r2SCAN+D3(BJ)-ATM predicts that the (001) surface of Ti2HfGeO8 (space group Immm) (film 9.8 angstroms in thickness) has an EA of 5.50 eV. DFT-HSE06 gives the (11-20) surface of SnGe4Se2Te3 (space group R3m) (6.2 Å film) (remark: doubtful: the cell's symmetry or starting geometry may have kept it from a lower structure) an EA of 4.14 eV. DFT-r2SCAN gives the (11-20) surface of K3Cl2I (space group P-3m1) (4.6 Å film) an EA of 1.13 eV. DFT-HSE06 gives the (110) surface of BeGeN2 (space group I-42d) (film 7.4 angstroms in thickness) an EA of 3.49 eV. DFT (LDA) gives the (110) surface of Al2Ga2InN5 (space group I4mm) (film 4.3 angstroms in thickness) an EA of 4.01 eV. DFT-r2SCAN gives a sheet of Hf2TiS6 an EA of 5.48 eV. r2SCAN+SOC predicts that the (100) surface of GaInNSb (space group Pmn21) (film 7.6 angstroms in thickness) has an EA of 4.01 eV. HSEsol gives a free-standing 2D crystal of InGeTe3 (space group R-3) (number of layers: 1) an EA of 4.18 eV. DFT-r2SCAN predicts that the (001) surface of VRb2Se5 (space group C2) (film 14.8 angstroms in thickness) (remark: not the ground state) has an EA of 4.14 eV. DFT-r2SCAN predicts that the (100) surface of GaLaSrO4 (space group I4mm) (film 5.8 angstroms in thickness) has an EA of 1.77 eV. DFT (LDA) gives a free-standing 2D crystal of ScBr2I (space group C2/m) (number of layers: 1) an EA of 4.26 eV. HSEsol predicts that the (100) surface of VLuO3 (space group Pnma) (film 8.3 angstroms in thickness) (remark: doubtful: this k-mesh is coarse for a metal) has an EA of 2.43 eV. DFT (LDA) predicts that the (100) surface of GaAlAsSb (space group Pmm2) (10.5 Å film) has an EA of 4.49 eV. DFT (LDA) predicts that the (100) surface of KCsS (space group P4/nmm) (film 10.1 angstroms in thickness) has an EA of 1.48 eV. HISS predicts that a free-standing 2D crystal of SnW2S5Te (space group Cm) (number of layers: 1) (remark: doubtful) has an EA of 5.33 eV. r2SCAN+rVV10 gives a sheet of Mg2Ga2S2Se3 (space group P-3m1) (2 layers) an EA of 3.91 eV. DFT-PBEsol gives the (100) surface of ThNCl (space group P4/nmm) (12.1 Å film) an EA of 2.12 eV. HISS predicts that the (010) surface of Ba3SiI2 (space group Fddd) (film 10.4 angstroms in thickness) has an EA of 1.95 eV. vdW-DF3-opt1 gives a sheet of Mg3H4Si2O9 (space group P31m) (1 layer) (remark: doubtful) an EA of 1.44 eV. DFT-PBEsol predicts that the (110) surface of AlInBP3 (space group Pmn21) (film 10.5 angstroms in thickness) has an EA of 4.41 eV. DFT-PBEsol gives the (11-20) surface of RhCsSe2 (space group P-3m1) (film 7.7 angstroms in thickness) an EA of 2.76 eV. DFT-PBEsol predicts that the (11-20) surface of CuYSi (space group P63/mmc) (film 4.1 angstroms in thickness) has an EA of 3.77 eV. DFT-r2SCAN predicts that the (001) surface of In2Sr3P4 (space group Pnnm) (film 6.4 angstroms in thickness) has an EA of 3.71 eV. mBEEF predicts that a thin (010)-oriented layer of Al2BAs3 (~11 Å thick, indexed on the ordered crystal's axes) has an EA of 4.03 eV. DFT-HSE06 predicts that the (11-20) surface of CuAcTeO6 (space group P312) (film 10.4 angstroms in thickness) has an EA of 5.70 eV. DFT-HSE06 gives the (010) surface of Hg2Cd3STe4 (space group P1) (film 4.5 angstroms in thickness) an EA of 3.37 eV. DFT-r2SCAN predicts that the (11-20) surface of La2ZnPtO6 (space group R-3) (8.5 Å film) has an EA of 4.72 eV. DFT-r2SCAN gives the (010) surface of In2F3 (space group C2/m) (film 8.6 angstroms in thickness) an EA of 3.59 eV. PBEsol+D3(BJ) predicts that the (11-20) surface of ZnCaSbH (space group R3m) (film 8.6 angstroms in thickness) has an EA of 3.12 eV. DFT-HSE06 predicts that phosphorus substituting for selenium (P_Se) (next to 1 Rh and 2 Sb) in a sheet of RhSbSe4 (1/24 substitution) has an EA of 5.36 eV. DFT-HSE06 predicts that the (100) surface of Si (space group P21/m) (d_slab = 14.2 Å, hydrogen termination) has an EA of 3.88 eV. MS-PBEl predicts that a sheet of HfPt2S2Se4 (space group C2/m) (1 layer) has an EA of 4.33 eV.